First-principles data

With optB88-vdW, we obtain for Sc2AlN3 [Immm] a mean atomic volume of 11 Å^3/atom.